- AlH2I adsorbed on Al-terminated Ni2Al3(10-11): rev-vdW-DF2 (remark: this method missed its lab check) ΔE_ads (negative for stable adsorption) -2.51 eV, formation energy relative to Al(s), HI(g) and H2(g) -2.57 eV